Simulation summary

formula & space group & functional & cell volume per atom [Å³/atom] \\
\hline
rubidium sodium niobium chloride RbNaNbCl$_6$ & P$\bar{3}$1c, trigonal & r²SCAN+rVV10 & 30.7 \\
CCo$_2$Ge$_2$Sc$_2$ & C2/m, monoclinic & r²SCAN & 14.2 \\
rubidium potassium ruthenium oxide Rb$_2$K$_3$RuO$_6$ & C2/m, monoclinic & r²SCAN & 17.6 \\
Sc4Rh3Au & P4/mmm & r²SCAN & 17.3 \\
Co3Ir2 & P2/c & r²SCAN & 12.5 \\
intermetallic La$_4$Ag$_3$Zn & P4/mmm, tetragonal & r²SCAN & 27.4 \\
La5Zn4In & P4/mmm & r²SCAN & 27.3 \\
Ag2MnSbS4 & Pmn21 & r²SCAN & 23.8 \\
sodium yttrium chromium oxide Na$_3$Y$_2$CrO$_6$ & C2/m, monoclinic & r²SCAN+U & 12.6 \\
actinium aluminum fluoride AcAlF$_6$ & R$\bar{3}$m, rhombohedral & r²SCAN & 12.2 \\
BaEuInNbO$_6$ & F$\bar{4}$3m, cubic & r²SCAN & 14.0 \\
intermetallic RuIr & Pmma, orthorhombic & r²SCAN & 13.8 \\